trigonal PtSeTe (space group P3m1, trigonal), isolated sheet, 2 ML | r2SCAN meta-GGA (remark: doubtful) | WF: 5.3 eV
monoclinic Ag2CeYSe4 (space group C2/m, monoclinic) | B3LYP | maximum local spin moment: 0.994 μ_B
rhombohedral Hf4C3N (space group R-3m, rhombohedral) | revPBE+D3(BJ) | density of states within about 0.4 eV of the Fermi energy: 0.150 states/eV per atom
SrCaSbI (space group P4/mmm) | PET-MAD-S 1.6+D3(BJ) (machine-learned potential) | bulk modulus B0: 35 GPa